Computed values

- Pb2TiSnO6 (space group Pmm2): MACE-MPA-0+D3(BJ) (machine-learned potential) (remark: without LO-TO splitting) highest zone-center phonon 694 cm⁻¹
- K2LiBi (space group Cmcm): r2SCAN (remark: without LO-TO splitting) highest zone-center phonon 427 cm⁻¹
- LiMnAu2 (space group Fm-3m): SevenNet-l3i5 (machine-learned potential) (remark: without LO-TO splitting) highest zone-center phonon 375 cm⁻¹
- NbMoTi6 (space group P4/mmm): PBEsol (remark: without LO-TO splitting) highest zone-center phonon 280 cm⁻¹
- Ag3Sn2 (space group C2/m): PBEsol (remark: without LO-TO splitting) highest zone-center phonon 196 cm⁻¹
- Ag2PtCu4Al3 (space group P3m1): EAM (force field) (remark: without LO-TO splitting) highest zone-center phonon 297 cm⁻¹
- BaRu2Ga5 (space group Immm): SevenNet-l3i5 (machine-learned potential) (remark: doubtful: it relaxed to a cell whose proportions differ from the given one's by over 8%; without LO-TO splitting) highest zone-center phonon 264 cm⁻¹
- CaCo2O3 (space group Cmmm): MACE-MPA-0 (machine-learned potential) (remark: without LO-TO splitting) highest zone-center phonon 417 cm⁻¹